First-principles data

crystal, space group, system, method, remark, result
alpha-aluminium oxide, -, "Ga–Mg complex (Ga_Al–Mg_Al), charge +1, spin 1, about C1 symmetry, nucleus: O with 3 Al at 1.83 to 1.92 Å and 1 Mg at 1.96 Å, 4.24 Å from the atom with the most spin", r²SCAN on HSE06 geometries, "the sign means little, as η is near 1", quadrupole coupling eQVzz/h of ¹⁷O 1.68 MHz
β-Ga2O3, C2/m, "Be on Ga's site next to Mg on Ga's site, charge -1, spin 1/2, on the Ga site with 4 O at a mean 1.84 Å and the Ga site with 6 O at a mean 2.00 Å, about C1 symmetry, nucleus: O with 1 Be at 1.73 Å, 1 Ga at 1.91 Å and 1 Mg at 2.17 Å, with the most spin", r²SCAN on HSE06 geometries, -, quadrupole coupling eQVzz/h of ¹⁷O -10.6 MHz; net spin on the atom (in its Voronoi cell) 0.735 electrons
monoclinic zirconium oxide, -, "Rh-on-Zr substitution, charge +1, spin 1, about C1 symmetry, nucleus: O with 4 Zr at 2.14 to 2.29 Å, 3.71 Å from the atom with the most spin", r²SCAN on HSE06 geometries, -, quadrupole coupling eQVzz/h of ¹⁷O -0.85 MHz; net spin on the atom (in its Voronoi cell) 0.015 electrons
monoclinic hafnium dioxide, P2_1/c, "Ca–W complex (Ca_Hf–W_Hf), charge -1, spin 1/2, about C1 symmetry, nucleus: O with 1 W at 1.91 Å, 1 Hf at 2.03 Å and 1 Ca at 2.22 Å, 1.91 Å from the atom with the most spin", DD-PBE0 on HSE06 geometries, "the sign means little, as η is near 1", quadrupole coupling eQVzz/h of ¹⁷O 3.03 MHz
rutile TiO2, P42/mnm, "Al on Ti's site next to interstitial H, charge +1, spin 1/2, about C1 symmetry, nucleus: O with 3 Ti at 1.90 to 2.12 Å, 2.73 Å from the atom with the most spin", DD-PBE0 on HSE06 geometries, "the sign means little, as η is near 1", quadrupole coupling eQVzz/h of ¹⁷O -1.47 MHz
ordered Hf0.5Zr0.5O2, Pc, "Mn-on-Hf substitution, polar orthorhombic phase, Hf and Zr in alternate (001) planes, charge -1, spin 2, about C1 symmetry, nucleus: O with 1 Mn at 1.97 Å, 1 Hf at 2.07 Å and 1 Zr at 2.20 Å, 1.97 Å from the atom with the most spin", HSE06, "the sign means little, as η is near 1", quadrupole coupling eQVzz/h of ¹⁷O -3.33 MHz; field-gradient asymmetry η 0.93
zincite (zinc(II) oxide), -, "Cu–vacancy complex (Cu_Zn–V_O), charge 0, spin 1/2, about Cs symmetry, nucleus: O with 4 Zn at 1.97 to 2.01 Å, 3.12 Å from the atom with the most spin", DD-PBE0 on HSE06 geometries, "this charge is never the stable one; the sign means little, as η is near 1", quadrupole coupling eQVzz/h of ¹⁷O -0.81 MHz
hafnon (hafnium orthosilicate), -, "Ge-on-Hf substitution, charge +1, spin 1/2, about C1 symmetry, nucleus: O with 1 Si at 1.57 Å and 1 Hf at 2.08 Å, 2.56 Å from the atom with the most spin", DD-PBE0 on HSE06 geometries, "the sign means little, as η is near 1", quadrupole coupling eQVzz/h of ¹⁷O -3.23 MHz